| Crystal | Functional | Remark | Result |
|---|---|---|---|
| monolayer PtTeSe stacked on monolayer hafnium disulfide | r2SCAN+rVV10 with HSE06 band edges | this method failed a lab check: barrier for holes | hole barrier from the lower sheet into the upper -1.19 eV |
| vanadium digermanide on a germanium(001) substrate | r2SCAN with HSE06 band edges | - | electron barrier 0.600 eV; hole barrier 0.0522 eV |